Simulation summary

Crystal, Symmetry, Theory, Remark, Energy of mixing from Ge and As in the R-3m structure [meV/atom]
Ge5As, C2/m, PBEsol, doubtful: the cell and its end members may not have kept one structure, -17.81